## zirconium titanate (Cmmm), biaxial ε∥ = +2%, (001) plane
r2SCAN results
hole mass (harmonic mean over directions): 2.559 m_e